an optimally tuned hybrid (PBE-based, with a spin-orbit correction) run on monoclinic CuYS₂ [P2₁/c] finished: computed excess of the least direct gap over the band gap, by the optimally tuned hybrid = 0.00 eV
an optimally tuned hybrid (PBE-based, with a spin-orbit correction) run on orthorhombic RbN₃ [Cmcm] finished: computed excess of the least direct gap over the band gap, by the optimally tuned hybrid = 0.02 eV
an optimally tuned hybrid (PBE-based, with a spin-orbit correction) run on tetragonal ZnSrAsF [P4/nmm] finished: computed excess of the least direct gap over the band gap, by the optimally tuned hybrid = 0.00 eV
an optimally tuned hybrid (PBE-based, with a spin-orbit correction) run on monoclinic Cr₂Tl₂O₇ [C2/c] finished: computed excess of the least direct gap over the band gap, by the optimally tuned hybrid = 0.02 eV
an optimally tuned hybrid (PBE-based, with a spin-orbit correction) run on tetragonal InTlSe₂ [I4/mcm] finished: computed excess of the least direct gap over the band gap, by the optimally tuned hybrid = 0.00 eV
an optimally tuned hybrid (PBE-based, with a spin-orbit correction) run on RuSi4P4 [P1] finished: computed excess of the least direct gap over the band gap, by the optimally tuned hybrid = 0.25 eV
an optimally tuned hybrid (PBE-based, with a spin-orbit correction) run on orthorhombic Hf₃O₄F₄ [Cmmm] finished: computed excess of the least direct gap over the band gap, by the optimally tuned hybrid = 0.29 eV
an optimally tuned hybrid (PBE-based) run on rhombohedral ScKO₂ [R-3m] finished: computed excess of the least direct gap over the band gap, by the optimally tuned hybrid = 0.54 eV, tuned share of exact exchange at short range = 26.6 %, spread of the Wannier function that it's tuned on = 1.15 Å²